Relaxed structures from a DFT study of a Ga vacancy near the interface of pseudomorphic Al0.25Ga0.75N on GaN(0001)

They can include metastable forms and reference structures, such as a clean host or a free molecule. Learned potentials proposed many of the starting structures, and made any amorphous part.

A periodic cell (Al20Ga139N160, charge +2, net moment 1 μB), relaxed in r2SCAN:
319
Lattice="12.7344 0 0 0 11.0283 0 0 0 25.7721" pbc="T T T"
N 9.535 1.857 0.633
N 6.356 7.359 0.65
N 3.168 1.845 0.661
N 12.717 1.848 0.695
N 6.354 1.856 0.687
N 1.569 4.601 0.701
N 4.764 4.6 0.694
N 7.941 4.603 0.681
N 11.119 4.597 0.679
N 3.165 7.363 0.711
N 9.53 7.359 0.686
N 12.713 7.358 0.654
N 1.576 10.116 0.706
N 4.759 10.118 0.71
N 7.946 10.121 0.702
N 11.123 10.119 0.698
Ga 1.58 0.93 1.339
Ga 4.758 0.934 1.338
Ga 7.951 0.936 1.33
Ga 11.12 0.933 1.331
Ga 3.167 3.678 1.336
Ga 6.352 3.686 1.348
Ga 9.533 3.679 1.335
Ga 12.714 3.683 1.344
Ga 1.567 6.444 1.341
Ga 4.766 6.444 1.336
Ga 7.938 6.444 1.336
Ga 11.128 6.441 1.33
Ga 6.354 9.193 1.339
Ga 9.535 9.197 1.345
Ga 12.717 9.191 1.338
Ga 3.167 9.2 1.357
N 1.583 0.926 3.289
N 4.767 0.927 3.288
N 7.952 0.928 3.281
N 11.129 0.927 3.282
N 3.175 3.681 3.287
N 6.359 3.683 3.292
N 9.539 3.68 3.282
N 12.722 3.682 3.29
N 1.579 6.439 3.29
N 4.769 6.439 3.286
N 7.948 6.438 3.284
N 11.132 6.437 3.28
N 3.175 9.197 3.301
N 6.359 9.193 3.288
N 9.541 9.193 3.291
N 12.724 9.193 3.288
Ga 3.176 1.844 3.935
Ga 6.361 1.843 3.933
Ga 9.542 1.844 3.935
Ga 12.724 1.843 3.931
Ga 1.583 4.6 3.931
Ga 4.766 4.601 3.933
Ga 7.951 4.601 3.934
Ga 11.132 4.601 3.932
Ga 3.175 7.356 3.933
Ga 6.359 7.357 3.937
Ga 9.542 7.356 3.932
Ga 12.723 7.356 3.934
Ga 1.581 10.115 3.934
Ga 4.769 10.116 3.934
Ga 7.95 10.116 3.93
Ga 11.133 10.115 3.93
N 3.183 1.841 5.888
N 6.367 1.841 5.887
N 9.548 1.841 5.887
N 12.732 1.84 5.885
N 1.59 4.597 5.886
N 4.775 4.598 5.887
N 7.958 4.598 5.887
N 11.139 4.597 5.885
N 3.183 7.354 5.888
N 6.366 7.355 5.889
N 9.548 7.354 5.885
N 12.731 7.354 5.887
N 1.589 10.112 5.888
N 4.775 10.113 5.888
N 7.957 10.113 5.885
N 11.139 10.112 5.885
Ga 1.591 0.922 6.525
Ga 4.776 0.922 6.527
Ga 7.957 0.921 6.527
Ga 11.141 0.921 6.525
Ga 3.183 3.679 6.526
Ga 6.366 3.678 6.528
Ga 9.549 3.678 6.527
Ga 12.733 3.678 6.524
Ga 1.591 6.435 6.525
Ga 4.774 6.435 6.528
Ga 7.958 6.435 6.527
Ga 11.14 6.435 6.525
Ga 3.183 9.192 6.526
Ga 6.367 9.193 6.528
Ga 9.548 9.193 6.526
Ga 12.732 9.193 6.524
N 1.599 0.919 8.483
N 4.783 0.919 8.486
N 7.963 0.917 8.486
N 11.147 0.917 8.482
N 0.006 3.675 8.484
N 3.192 3.676 8.484
N 6.373 3.675 8.488
N 9.556 3.675 8.485
N 1.598 6.433 8.483
N 4.782 6.432 8.486
N 7.963 6.431 8.486
N 11.145 6.433 8.483
N 0.004 9.19 8.482
N 3.191 9.19 8.487
N 6.373 9.189 8.488
N 9.553 9.189 8.487
Ga 0.006 1.835 9.115
Ga 3.192 1.838 9.117
Ga 6.375 1.837 9.123
Ga 9.556 1.835 9.116
Ga 1.601 4.594 9.116
Ga 4.783 4.595 9.122
Ga 7.966 4.594 9.12
Ga 11.148 4.595 9.116
Ga 3.191 7.35 9.118
Ga 9.555 7.349 9.119
Ga 0.005 7.351 9.113
Ga 6.373 7.351 9.12
Ga 1.597 10.109 9.114
Ga 4.784 10.11 9.121
Ga 7.963 10.11 9.124
Ga 11.148 10.108 9.117
N 0.012 1.829 11.078
N 3.201 1.836 11.079
N 6.383 1.836 11.089
N 9.562 1.831 11.078
N 1.612 4.591 11.079
N 4.792 4.594 11.088
N 7.976 4.592 11.085
N 11.155 4.593 11.079
N 0.009 7.347 11.073
N 3.199 7.346 11.083
N 6.38 7.347 11.084
N 9.558 7.343 11.085
N 1.602 10.106 11.076
N 4.793 10.11 11.086
N 7.967 10.109 11.092
N 11.153 10.104 11.081
Ga 1.609 0.916 11.705
Ga 4.792 0.919 11.718
Ga 7.973 0.919 11.723
Ga 11.153 0.913 11.71
Ga 0.016 3.671 11.694
Ga 3.203 3.672 11.714
Ga 6.385 3.675 11.71
Ga 9.568 3.667 11.705
Ga 1.602 6.43 11.705
Ga 4.79 6.43 11.72
Ga 7.968 6.426 11.718
Ga 11.153 6.43 11.71
Ga 0.012 9.184 11.705
Ga 3.196 9.188 11.698
Ga 6.379 9.182 11.72
Ga 9.561 9.182 11.704
N 0.025 3.668 13.65
N 1.649 0.932 13.672
N 4.777 0.938 13.695
N 8.007 0.938 13.706
N 11.128 0.924 13.683
N 3.217 3.639 13.688
N 9.581 3.627 13.675
N 6.4 3.679 13.678
N 1.576 6.446 13.674
N 4.825 6.444 13.699
N 7.942 6.429 13.699
N 11.181 6.443 13.686
N 0.014 9.147 13.674
N 6.383 9.14 13.697
N 3.203 9.189 13.654
N 9.56 9.173 13.666
Ga 0.024 1.827 14.271
Al 3.207 1.834 14.273
Ga 6.389 1.85 14.31
Al 9.579 1.837 14.284
Ga 1.617 4.591 14.274
Ga 4.807 4.59 14.303
Ga 8.009 4.573 14.294
Ga 11.167 4.581 14.277
Al 0.014 7.345 14.264
Al 6.387 7.338 14.291
Ga 9.557 7.336 14.294
Ga 3.195 7.352 14.279
Ga 1.606 10.104 14.276
Ga 4.793 10.107 14.288
Ga 7.974 10.103 14.288
Ga 11.156 10.093 14.28
N 3.213 1.835 16.175
N 9.59 1.834 16.198
N 0.027 1.854 16.235
N 1.602 4.571 16.24
N 11.22 4.562 16.241
N 0.008 7.339 16.165
N 6.399 7.324 16.217
N 3.194 7.392 16.245
N 1.633 10.084 16.241
N 11.114 10.057 16.249
N 6.402 1.921 16.315
N 8.03 4.533 16.292
N 4.868 4.575 16.297
N 9.533 7.349 16.29
N 4.768 10.098 16.259
N 8.002 10.089 16.259
Ga 1.625 0.911 16.834
Ga 4.799 0.936 16.847
Ga 7.993 0.921 16.83
Ga 11.176 0.887 16.821
Al 0.047 3.655 16.817
Ga 3.217 3.664 16.835
Ga 1.596 6.43 16.831
Ga 4.774 6.445 16.848
Ga 11.165 6.418 16.825
Ga 0.015 9.168 16.834
Al 3.195 9.197 16.835
Ga 6.383 9.179 16.842
Al 9.55 9.162 16.844
Al 6.457 3.732 16.876
Ga 7.958 6.357 16.853
Ga 9.657 3.639 16.961
N 0.027 3.645 18.71
N 9.514 9.108 18.744
N 3.191 9.218 18.731
N 1.656 0.932 18.794
N 11.144 0.881 18.785
N 4.806 1.001 18.814
N 8.023 0.959 18.795
N 3.212 3.643 18.799
N 1.542 6.446 18.792
N 11.143 6.389 18.788
N 4.75 6.484 18.808
N 6.378 9.135 18.806
N 12.732 9.121 18.796
N 6.573 3.966 18.91
N 7.77 6.156 18.97
Ga 11.088 4.481 19.287
Ga 0.029 1.821 19.39
Al 3.201 1.846 19.41
Al 9.614 1.767 19.366
Ga 6.44 1.864 19.449
Ga 1.577 4.593 19.398
Ga 4.703 4.674 19.446
Ga 9.559 7.275 19.439
Al 12.714 7.32 19.397
Ga 3.131 7.394 19.411
Al 6.261 7.367 19.447
Ga 11.136 10.048 19.401
Ga 1.589 10.105 19.404
Ga 4.775 10.131 19.407
Ga 7.966 10.088 19.414
N 7.544 4.833 19.557
N 7.735 4.684 20.973
N 9.53 1.856 21.232
N 3.166 1.85 21.291
N 12.719 1.875 21.341
N 1.524 4.585 21.349
N 11.131 4.57 21.274
N 12.699 7.35 21.28
N 6.303 7.392 21.306
N 11.085 10.09 21.35
N 6.356 1.894 21.364
N 4.739 4.609 21.368
N 3.143 7.41 21.362
N 9.52 7.389 21.358
N 1.599 10.096 21.356
N 4.72 10.113 21.357
N 7.973 10.106 21.358
Al 6.272 3.686 21.915
Ga 9.569 3.657 21.885
Al 12.707 3.674 21.939
Ga 7.896 6.511 21.929
Ga 1.581 0.924 21.971
Ga 4.738 0.934 21.978
Ga 7.953 0.931 21.971
Ga 11.138 0.919 21.956
Ga 3.127 3.671 21.983
Ga 1.552 6.445 21.973
Ga 11.129 6.428 21.952
Ga 4.723 6.468 21.999
Al 3.156 9.208 21.975
Ga 6.335 9.223 21.987
Al 9.532 9.203 21.971
Ga 12.716 9.181 21.969
N 6.356 3.705 23.791
N 9.497 3.659 23.826
N 12.7 3.686 23.828
N 1.606 0.95 23.917
N 4.725 0.956 23.919
N 7.976 0.951 23.904
N 11.081 0.952 23.897
N 3.157 3.646 23.922
N 7.893 6.449 23.864
N 1.532 6.462 23.918
N 4.78 6.469 23.93
N 11.152 6.455 23.895
N 3.165 9.205 23.86
N 6.348 9.165 23.924
N 9.527 9.195 23.85
N 12.711 9.158 23.915
Al 3.161 1.847 24.545
Ga 6.351 1.863 24.515
Al 9.527 1.852 24.515
Ga 12.713 1.854 24.523
Ga 1.556 4.603 24.531
Ga 4.755 4.606 24.524
Ga 7.925 4.607 24.517
Ga 11.118 4.601 24.508
Ga 3.152 7.374 24.543
Al 6.341 7.364 24.534
Ga 9.529 7.36 24.515
Al 12.71 7.36 24.536
Ga 1.573 10.117 24.536
Ga 4.749 10.121 24.543
Ga 7.946 10.117 24.536
Ga 11.117 10.115 24.529

A periodic cell (Al20Ga139N160, charge +1), relaxed in r2SCAN:
319
Lattice="12.7344 0 0 0 11.0283 0 0 0 25.7721" pbc="T T T"
N 3.178 1.836 0.678
N 6.362 1.834 0.726
N 9.546 1.832 0.675
N 12.729 1.838 0.718
N 1.585 4.591 0.722
N 4.768 4.594 0.726
N 7.95 4.592 0.697
N 11.141 4.592 0.719
N 3.176 7.353 0.724
N 6.358 7.352 0.679
N 9.547 7.352 0.723
N 12.729 7.351 0.678
N 1.587 10.107 0.721
N 4.768 10.106 0.726
N 7.954 10.104 0.725
N 11.136 10.106 0.722
Ga 1.59 0.921 1.349
Ga 7.961 0.92 1.35
Ga 11.132 0.921 1.348
Ga 9.54 3.671 1.334
Ga 1.579 6.433 1.35
Ga 7.948 6.427 1.338
Ga 11.142 6.431 1.347
Ga 4.765 0.92 1.353
Ga 3.177 3.669 1.351
Ga 6.367 3.677 1.351
Ga 12.727 3.674 1.359
Ga 4.774 6.435 1.351
Ga 3.176 9.189 1.363
Ga 6.361 9.18 1.354
Ga 9.547 9.186 1.361
Ga 12.729 9.182 1.35
N 1.591 0.918 3.301
N 4.77 0.917 3.304
N 7.958 0.917 3.302
N 11.139 0.918 3.3
N 3.18 3.671 3.303
N 6.365 3.674 3.303
N 9.547 3.672 3.293
N 12.732 3.673 3.307
N 1.587 6.432 3.301
N 4.773 6.433 3.303
N 7.953 6.431 3.295
N 11.142 6.432 3.3
N 3.18 9.188 3.31
N 6.364 9.186 3.304
N 9.548 9.188 3.308
N 12.732 9.186 3.301
Ga 3.181 1.836 3.942
Ga 6.365 1.836 3.935
Ga 9.549 1.838 3.937
Ga 12.732 1.835 3.936
Ga 1.59 4.593 3.937
Ga 4.773 4.593 3.935
Ga 7.958 4.593 3.933
Ga 11.137 4.592 3.932
Ga 3.18 7.349 3.939
Ga 6.366 7.348 3.94
Ga 9.547 7.348 3.933
Ga 12.731 7.35 3.94
Ga 1.588 10.108 3.939
Ga 4.773 10.107 3.94
Ga 7.956 10.107 3.938
Ga 11.141 10.107 3.936
N 0.001 1.835 5.89
N 3.184 1.836 5.894
N 6.367 1.836 5.891
N 9.551 1.836 5.891
N 1.593 4.593 5.891
N 4.776 4.593 5.891
N 7.96 4.593 5.889
N 11.143 4.593 5.888
N 9.55 7.35 5.889
N 0.001 7.35 5.892
N 3.184 7.351 5.893
N 6.367 7.35 5.894
N 1.592 10.108 5.893
N 4.776 10.107 5.894
N 7.959 10.107 5.891
N 11.143 10.106 5.89
Ga 1.592 0.917 6.526
Ga 4.776 0.917 6.525
Ga 7.959 0.916 6.522
Ga 11.144 0.916 6.521
Ga 0.001 3.673 6.521
Ga 3.184 3.674 6.524
Ga 6.368 3.674 6.523
Ga 9.551 3.674 6.521
Ga 1.592 6.431 6.524
Ga 4.775 6.431 6.524
Ga 7.96 6.43 6.523
Ga 11.142 6.431 6.52
Ga 0 9.188 6.524
Ga 3.184 9.189 6.527
Ga 6.367 9.189 6.525
Ga 9.551 9.188 6.522
N 1.596 0.917 8.482
N 4.778 0.917 8.482
N 7.96 0.915 8.478
N 11.148 0.915 8.477
N 0.006 3.673 8.478
N 3.188 3.673 8.481
N 6.37 3.673 8.483
N 9.555 3.673 8.478
N 1.595 6.431 8.48
N 4.776 6.432 8.48
N 7.961 6.431 8.48
N 11.146 6.433 8.475
N 0.004 9.189 8.48
N 3.186 9.19 8.486
N 6.369 9.19 8.482
N 9.553 9.189 8.481
Ga 0.004 1.834 9.109
Ga 3.188 1.836 9.113
Ga 6.37 1.833 9.109
Ga 9.555 1.831 9.101
Ga 1.597 4.593 9.11
Ga 4.777 4.594 9.109
Ga 7.964 4.593 9.107
Ga 11.15 4.595 9.101
Ga 0.003 7.351 9.107
Ga 3.185 7.35 9.112
Ga 6.368 7.351 9.106
Ga 9.555 7.35 9.106
Ga 1.593 10.109 9.113
Ga 4.779 10.109 9.115
Ga 7.961 10.107 9.112
Ga 11.147 10.107 9.11
N 0.007 1.833 11.067
N 3.192 1.836 11.072
N 6.373 1.831 11.071
N 9.558 1.824 11.055
N 1.604 4.595 11.069
N 4.778 4.597 11.07
N 7.97 4.593 11.07
N 11.156 4.597 11.057
N 0.005 7.351 11.064
N 3.185 7.352 11.072
N 6.368 7.353 11.064
N 9.558 7.35 11.066
N 1.593 10.111 11.073
N 4.783 10.112 11.077
N 7.961 10.107 11.075
N 11.15 10.105 11.07
Ga 1.599 0.92 11.706
Ga 4.781 0.92 11.71
Ga 7.966 0.917 11.7
Ga 11.152 0.914 11.698
Ga 0.011 3.673 11.687
Ga 3.189 3.673 11.703
Ga 6.37 3.672 11.677
Ga 9.574 3.662 11.67
Ga 1.592 6.431 11.699
Ga 4.777 6.436 11.695
Ga 7.962 6.439 11.683
Ga 11.15 6.431 11.695
Ga 0.005 9.186 11.703
Ga 3.186 9.193 11.692
Ga 6.371 9.188 11.704
Ga 9.557 9.188 11.692
N 9.593 3.616 13.618
N 0.019 3.671 13.635
N 6.372 3.675 13.636
N 3.188 9.199 13.645
N 1.634 0.94 13.671
N 4.759 0.94 13.686
N 7.992 0.934 13.672
N 11.127 0.926 13.66
N 3.196 3.641 13.673
N 1.561 6.448 13.664
N 4.802 6.456 13.664
N 7.931 6.455 13.652
N 11.176 6.45 13.662
N 0.006 9.153 13.667
N 6.37 9.152 13.674
N 9.555 9.187 13.652
Ga 8.012 4.574 14.173
Al 6.364 7.349 14.25
Ga 0.008 1.838 14.279
Al 3.191 1.84 14.272
Ga 6.38 1.844 14.277
Al 9.569 1.827 14.254
Ga 1.6 4.594 14.279
Ga 4.78 4.604 14.258
Ga 11.162 4.587 14.265
Ga 9.557 7.347 14.26
Al 0.002 7.352 14.261
Ga 3.173 7.361 14.265
Ga 1.592 10.115 14.278
Ga 4.779 10.108 14.282
Ga 7.963 10.106 14.278
Ga 11.152 10.107 14.281
N 9.564 1.808 16.138
N 8.029 4.537 16.09
N 3.201 1.842 16.175
N 0.005 1.873 16.239
N 1.587 4.576 16.241
N 4.83 4.6 16.246
N 11.209 4.579 16.21
N 6.359 7.334 16.167
N 3.158 7.412 16.222
N 12.729 7.354 16.159
N 1.616 10.104 16.239
N 7.988 10.083 16.248
N 11.109 10.075 16.244
N 6.389 1.918 16.294
N 9.535 7.363 16.261
N 4.756 10.097 16.254
Al 6.465 3.76 16.674
Ga 7.96 6.342 16.682
Ga 1.599 0.932 16.846
Ga 4.785 0.935 16.833
Ga 7.993 0.923 16.828
Ga 11.142 0.917 16.845
Al 0.015 3.676 16.844
Ga 3.206 3.673 16.841
Ga 1.576 6.436 16.833
Ga 11.159 6.413 16.82
Ga 4.725 6.469 16.833
Ga 0.001 9.181 16.842
Al 3.17 9.21 16.832
Ga 6.373 9.169 16.836
Al 9.55 9.176 16.823
Ga 9.606 3.64 16.869
N 6.538 4.706 18.459
N 7.122 5.812 18.508
N 9.664 3.551 18.728
N 0.037 3.683 18.732
N 3.148 9.229 18.727
N 9.547 9.159 18.727
N 4.762 0.935 18.805
N 8.011 0.893 18.797
N 11.122 0.906 18.802
N 1.638 0.962 18.804
N 3.247 3.647 18.803
N 1.528 6.441 18.79
N 11.194 6.429 18.784
N 4.615 6.546 18.8
N 0.002 9.14 18.807
N 6.375 9.091 18.804
Al 3.192 1.852 19.426
Al 9.57 1.874 19.405
Ga 12.73 1.861 19.404
Ga 11.098 4.532 19.405
Ga 1.588 4.588 19.417
Al 0.02 7.341 19.414
Ga 3.063 7.42 19.438
Ga 7.974 10.039 19.436
Ga 1.576 10.143 19.42
Ga 4.741 10.06 19.42
Ga 11.173 10.131 19.426
Ga 6.404 1.502 19.55
Ga 4.701 4.733 19.469
Al 6.162 7.331 19.457
Ga 9.862 7.488 19.54
N 3.181 1.838 21.305
N 9.551 1.827 21.296
N 6.346 7.348 21.297
N 12.717 7.347 21.298
N 6.36 1.865 21.383
N 12.729 1.874 21.362
N 1.56 4.574 21.369
N 4.797 4.585 21.376
N 11.174 4.569 21.363
N 3.154 7.402 21.387
N 9.541 7.391 21.379
N 1.611 10.095 21.372
N 4.734 10.087 21.367
N 7.981 10.085 21.375
N 11.098 10.08 21.373
N 7.904 4.574 21.473
Ga 9.495 3.694 21.932
Ga 1.583 0.928 21.985
Ga 4.737 0.916 22.014
Ga 8.002 0.926 22.012
Ga 11.13 0.932 21.982
Ga 3.173 3.666 21.995
Al 6.396 3.708 21.977
Al 12.722 3.673 21.975
Ga 1.567 6.43 21.997
Ga 4.755 6.445 22.012
Ga 7.927 6.366 21.963
Ga 11.156 6.395 22.006
Al 3.163 9.196 21.997
Ga 6.359 9.175 21.997
Al 9.54 9.202 22.011
Ga 12.725 9.177 21.99
N 1.62 0.938 23.934
N 4.73 0.932 23.944
N 7.987 0.935 23.945
N 11.104 0.933 23.933
N 3.172 3.634 23.938
N 9.557 3.624 23.932
N 6.332 3.658 23.88
N 12.73 3.674 23.866
N 1.545 6.45 23.941
N 4.798 6.454 23.945
N 7.915 6.475 23.936
N 11.168 6.45 23.941
N 12.727 9.146 23.936
N 3.174 9.191 23.878
N 6.356 9.15 23.937
N 9.544 9.191 23.882
Ga 12.726 1.844 24.542
Ga 1.575 4.588 24.548
Ga 7.95 4.587 24.494
Ga 11.132 4.578 24.54
Ga 9.536 7.351 24.549
Ga 1.585 10.108 24.548
Ga 11.135 10.108 24.549
Al 3.172 1.838 24.559
Ga 6.357 1.844 24.554
Al 9.552 1.844 24.552
Ga 4.771 4.585 24.554
Al 12.724 7.35 24.559
Ga 3.17 7.357 24.552
Al 6.364 7.35 24.559
Ga 4.761 10.101 24.556
Ga 7.954 10.104 24.555

A periodic cell (Al20Ga139N160, charge +1), relaxed in r2SCAN:
319
Lattice="12.7344 0 0 0 11.0283 0 0 0 25.7721" pbc="T T T"
N 9.532 1.857 0.633
N 3.165 1.845 0.664
N 12.714 1.848 0.696
N 6.351 1.855 0.69
N 1.565 4.601 0.704
N 4.76 4.601 0.699
N 7.937 4.603 0.688
N 11.115 4.597 0.678
N 3.161 7.363 0.715
N 6.352 7.361 0.655
N 9.527 7.359 0.688
N 12.709 7.358 0.656
N 1.573 10.116 0.709
N 4.756 10.118 0.712
N 7.944 10.121 0.704
N 11.12 10.119 0.699
Ga 1.576 0.93 1.337
Ga 4.755 0.934 1.336
Ga 7.949 0.937 1.326
Ga 11.115 0.934 1.326
Ga 3.163 3.679 1.334
Ga 6.349 3.686 1.346
Ga 9.529 3.68 1.331
Ga 12.708 3.683 1.34
Ga 1.563 6.443 1.338
Ga 4.763 6.444 1.334
Ga 7.935 6.444 1.333
Ga 11.123 6.439 1.325
Ga 6.351 9.194 1.336
Ga 9.533 9.196 1.341
Ga 12.713 9.191 1.335
Ga 3.164 9.2 1.355
N 1.581 0.926 3.291
N 4.765 0.927 3.29
N 7.951 0.927 3.282
N 11.127 0.926 3.282
N 3.172 3.68 3.289
N 6.357 3.682 3.294
N 9.538 3.679 3.283
N 12.719 3.682 3.291
N 1.577 6.439 3.291
N 4.767 6.439 3.289
N 7.946 6.438 3.286
N 11.13 6.437 3.281
N 3.172 9.196 3.303
N 6.357 9.193 3.29
N 9.539 9.193 3.292
N 12.721 9.193 3.289
Ga 3.174 1.843 3.935
Ga 6.359 1.843 3.932
Ga 9.54 1.843 3.933
Ga 12.721 1.842 3.929
Ga 1.58 4.599 3.93
Ga 4.764 4.601 3.932
Ga 7.949 4.6 3.932
Ga 11.129 4.6 3.93
Ga 3.173 7.355 3.933
Ga 6.357 7.357 3.936
Ga 9.54 7.355 3.93
Ga 12.721 7.356 3.933
Ga 1.579 10.115 3.933
Ga 4.767 10.116 3.934
Ga 7.949 10.116 3.929
Ga 11.131 10.115 3.928
N 3.182 1.839 5.89
N 6.366 1.84 5.888
N 9.547 1.84 5.888
N 12.731 1.839 5.886
N 1.589 4.596 5.887
N 4.774 4.597 5.888
N 7.957 4.597 5.888
N 11.138 4.596 5.886
N 3.182 7.352 5.889
N 6.365 7.354 5.89
N 9.547 7.353 5.886
N 12.73 7.353 5.888
N 1.588 10.111 5.889
N 4.774 10.111 5.89
N 7.956 10.112 5.886
N 11.138 10.111 5.885
Ga 1.59 0.92 6.526
Ga 4.775 0.92 6.529
Ga 7.956 0.919 6.529
Ga 11.14 0.919 6.526
Ga 3.182 3.678 6.528
Ga 6.365 3.677 6.529
Ga 9.548 3.677 6.528
Ga 12.732 3.677 6.526
Ga 1.59 6.434 6.526
Ga 4.774 6.434 6.529
Ga 7.957 6.434 6.529
Ga 11.139 6.434 6.527
Ga 3.182 9.191 6.528
Ga 6.366 9.192 6.53
Ga 9.547 9.191 6.527
Ga 12.731 9.191 6.526
N 1.599 0.918 8.484
N 4.784 0.917 8.488
N 7.963 0.916 8.487
N 11.147 0.916 8.484
N 0.006 3.674 8.486
N 3.192 3.675 8.486
N 6.374 3.673 8.489
N 9.556 3.673 8.486
N 1.598 6.431 8.485
N 4.782 6.43 8.487
N 7.963 6.43 8.486
N 11.146 6.431 8.484
N 0.004 9.188 8.483
N 3.191 9.188 8.488
N 6.373 9.187 8.489
N 9.553 9.187 8.488
Ga 0.006 1.833 9.12
Ga 3.192 1.836 9.121
Ga 6.375 1.836 9.128
Ga 9.556 1.834 9.121
Ga 1.601 4.592 9.121
Ga 4.784 4.593 9.127
Ga 7.967 4.593 9.124
Ga 11.148 4.593 9.121
Ga 0.005 7.349 9.118
Ga 3.192 7.348 9.123
Ga 6.374 7.349 9.126
Ga 9.555 7.347 9.124
Ga 1.597 10.107 9.119
Ga 4.784 10.108 9.126
Ga 7.963 10.108 9.129
Ga 11.148 10.106 9.121
N 0.013 1.827 11.08
N 3.203 1.833 11.08
N 6.385 1.834 11.091
N 9.563 1.829 11.079
N 1.613 4.589 11.081
N 4.794 4.591 11.09
N 7.978 4.589 11.086
N 11.156 4.59 11.081
N 0.011 7.344 11.075
N 3.201 7.343 11.085
N 6.382 7.344 11.086
N 9.559 7.341 11.086
N 1.603 10.104 11.079
N 4.795 10.107 11.088
N 7.968 10.106 11.093
N 11.154 10.102 11.083
Ga 1.611 0.914 11.712
Ga 4.794 0.917 11.726
Ga 7.975 0.916 11.731
Ga 11.154 0.911 11.717
Ga 0.018 3.669 11.701
Ga 3.205 3.67 11.722
Ga 6.388 3.673 11.721
Ga 9.568 3.666 11.716
Ga 1.604 6.428 11.713
Ga 4.793 6.427 11.729
Ga 7.97 6.421 11.729
Ga 11.154 6.427 11.719
Ga 0.013 9.181 11.712
Ga 3.198 9.186 11.706
Ga 6.38 9.178 11.728
Ga 9.561 9.179 11.712
N 1.651 0.929 13.676
N 4.779 0.935 13.697
N 8.01 0.934 13.706
N 11.131 0.922 13.685
N 3.221 3.636 13.691
N 9.582 3.625 13.679
N 0.029 3.665 13.652
N 6.406 3.676 13.682
N 1.579 6.444 13.677
N 4.829 6.441 13.702
N 7.945 6.424 13.703
N 11.183 6.441 13.688
N 0.017 9.144 13.677
N 6.386 9.136 13.699
N 3.205 9.186 13.658
N 9.562 9.169 13.668
Ga 0.026 1.825 14.28
Al 3.21 1.831 14.283
Ga 6.393 1.848 14.322
Al 9.581 1.835 14.294
Ga 1.621 4.587 14.285
Ga 4.814 4.586 14.319
Ga 8.012 4.57 14.325
Ga 11.169 4.578 14.289
Al 0.015 7.341 14.273
Ga 3.2 7.348 14.291
Al 6.393 7.332 14.307
Ga 9.557 7.331 14.309
Ga 1.609 10.101 14.286
Ga 4.796 10.103 14.299
Ga 7.976 10.099 14.299
Ga 11.157 10.09 14.289
N 3.217 1.833 16.18
N 9.594 1.828 16.199
N 0.031 1.851 16.239
N 1.608 4.568 16.244
N 11.227 4.56 16.242
N 0.012 7.337 16.17
N 6.405 7.318 16.222
N 1.636 10.08 16.246
N 6.404 1.913 16.311
N 8.037 4.527 16.311
N 4.874 4.57 16.301
N 9.536 7.346 16.29
N 3.198 7.388 16.251
N 4.771 10.093 16.265
N 8.005 10.084 16.263
N 11.117 10.054 16.252
Ga 1.629 0.91 16.844
Ga 7.996 0.919 16.841
Ga 11.177 0.885 16.831
Al 0.052 3.655 16.827
Ga 1.6 6.427 16.843
Ga 11.165 6.414 16.836
Ga 0.016 9.164 16.844
Al 3.199 9.193 16.846
Ga 4.804 0.932 16.86
Ga 3.226 3.663 16.854
Al 6.463 3.721 16.914
Ga 4.783 6.439 16.866
Ga 7.965 6.351 16.909
Ga 6.386 9.169 16.858
Al 9.552 9.157 16.854
Ga 9.668 3.631 17
N 0.041 3.643 18.715
N 3.192 9.216 18.739
N 1.659 0.93 18.801
N 11.149 0.876 18.79
N 4.809 0.997 18.821
N 8.025 0.96 18.799
N 3.223 3.646 18.812
N 1.542 6.445 18.8
N 11.14 6.386 18.794
N 4.75 6.485 18.819
N 6.379 9.129 18.817
N 9.516 9.108 18.75
N 12.733 9.118 18.802
N 6.539 3.928 18.911
N 7.786 6.2 18.966
Ga 11.087 4.473 19.287
Ga 0.031 1.821 19.395
Al 3.207 1.849 19.415
Al 9.617 1.777 19.365
Ga 6.443 1.904 19.441
Ga 1.591 4.59 19.406
Ga 9.524 7.253 19.432
Al 12.707 7.314 19.402
Ga 3.138 7.388 19.418
Ga 11.131 10.043 19.407
Ga 1.59 10.102 19.409
Ga 4.782 10.13 19.414
Ga 7.965 10.092 19.416
Ga 4.756 4.662 19.452
N 7.769 4.702 19.487
Al 6.284 7.34 19.455
N 7.778 4.658 21.066
N 9.529 1.864 21.232
N 3.163 1.851 21.298
N 12.717 1.875 21.346
N 11.119 4.564 21.275
N 12.695 7.35 21.286
N 6.298 7.392 21.319
N 6.354 1.9 21.368
N 1.517 4.584 21.357
N 4.735 4.61 21.385
N 3.137 7.412 21.371
N 9.512 7.387 21.362
N 1.596 10.097 21.363
N 4.717 10.115 21.365
N 7.97 10.107 21.363
N 11.081 10.091 21.357
Ga 9.488 3.702 21.849
Al 6.288 3.704 21.916
Al 12.689 3.676 21.936
Ga 11.117 6.423 21.942
Ga 7.887 6.48 21.924
Ga 1.579 0.927 21.971
Ga 4.744 0.941 21.975
Ga 7.951 0.939 21.961
Ga 11.123 0.931 21.951
Ga 3.128 3.676 21.983
Ga 1.547 6.444 21.973
Ga 4.721 6.467 22
Al 3.155 9.209 21.977
Ga 6.334 9.219 21.986
Al 9.526 9.196 21.968
Ga 12.709 9.182 21.969
N 6.349 3.704 23.806
N 9.49 3.661 23.824
N 12.694 3.686 23.831
N 1.602 0.949 23.922
N 4.721 0.957 23.923
N 7.973 0.953 23.904
N 11.077 0.953 23.9
N 3.151 3.646 23.93
N 1.527 6.463 23.923
N 4.775 6.471 23.938
N 7.889 6.453 23.875
N 11.148 6.454 23.895
N 3.161 9.206 23.865
N 6.344 9.168 23.93
N 9.524 9.196 23.853
N 12.707 9.158 23.92
Al 3.158 1.848 24.543
Ga 6.349 1.865 24.511
Al 9.523 1.862 24.504
Ga 12.708 1.855 24.518
Ga 1.55 4.602 24.527
Ga 4.751 4.606 24.523
Ga 7.923 4.607 24.515
Ga 11.104 4.597 24.496
Ga 3.148 7.373 24.542
Al 6.339 7.365 24.532
Ga 9.523 7.358 24.508
Al 12.703 7.358 24.532
Ga 1.569 10.117 24.534
Ga 4.747 10.123 24.539
Ga 7.943 10.12 24.53
Ga 11.112 10.118 24.523
